Computed values

CdI2-type TiCl2 (P-3m1)
functional: rev-vdW-DF2
energy of formation: -1.62 eV per atom
observed: formation enthalpy -513.8 kJ/mol (298 K)